Simulation summary

Si(100)-(2×1):H with one H on each dimer atom, etch step (*Si)2(*SiH)SiF + HF(g) → (*Si)(*SiH)SiF2 + *SiH (HF breaking the Si-Si back bond), 1.18 nm² supercell | RPBE//r²SCAN+rVV10 (remark: not checked against measurements) | adsorption energy before reaction (negative if bound) -0.07 eV | reaction energy referenced to the separated reactants -0.33 eV
hydroxylated (101) surface of α-cristobalite SiO<sub>2</sub>, 4.9 OH nm⁻², all single silanols, reaction O-SiMe3* + O → O-SiMe2(CH2)* + OH (hydrogen abstraction by a radical; following O-H* + SiMe3(NMe2) → O-SiMe3* + HNMe2; the grafted Si is bonded to one O of the surface), 1.63 nm² supercell | HSE06-D3(BJ)//r²SCAN+rVV10 (remark: not checked against measurements) | adsorption energy before reaction (negative if bound) -0.01 eV | reaction energy ΔE, separated reactants → separated products -0.02 eV | reaction energy ΔE, separated reactants → separated products, at the most favorable site found -0.07 eV | reaction energy from separated reactants to adsorbed products, before desorption -0.16 eV | desorption energy E<sub>des</sub> (gaseous product) 0.14 eV
Si<sub>0.5</sub>Ge<sub>0.5</sub>(100) fully covered by OH–Si–Ge–H dimers, with the adsorbates on alternating sides of the row, etch step (*Ge)(*GeH)(*Si)Si(OH) + HF(g) → (*Ge)(*Si)SiF(OH) + *GeH2 (HF breaking the Si-Ge dimer bond), Si site, nearest neighbors before the step: O 1.66 Å, Si 2.36 Å, Ge 2.40 Å, Ge 2.46 Å, bond broken: 2.46 Å, cell area: 1.22 nm² | rev-vdW-DF2//r²SCAN+rVV10 (remark: not checked against measurements; one random arrangement of the alloy) | reactant adsorption energy (negative if bound) -0.63 eV | ΔE<sub>rxn</sub> from isolated reactants to product -1.34 eV
unpassivated a-InGaZnO<sub>4</sub> surface, reaction MoO2Cl2 → MoO2Cl* + Cl* (dissociative adsorption), cell area 1.16 nm² | HSE06-D3(BJ)//r²SCAN+rVV10 (remark: not checked against measurements; one patch of a glass that a learned potential made) | reactant adsorption energy (negative if bound) -2.97 eV | reaction energy ΔE<sub>r</sub> with respect to the isolated reactants -2.57 eV | reaction energy (from the separated reactants to the product, at the best site found) -3.52 eV
fluorinated (-111) facet of m-HfO<sub>2</sub> carrying 18.3 F per square nanometre, etch step *HfF4 + HCl(g) → *HfF4-Cl + H (on 1 O) (HCl splitting its H-Cl bond), reactant-state bonds at one Hf centre: r(Hf–O) = 1.96/1.98/2.22 Å, r(Hf–F) = 2.01/2.05/2.14/2.34 Å, cell area = 1.31 nm² | HSE06-D3(BJ)//r²SCAN+rVV10 (remark: not checked against measurements; the surface is metastable, as it has a lower form) | adsorption energy before reaction (negative if bound) -0.42 eV | reaction energy referenced to the separated reactants 0.66 eV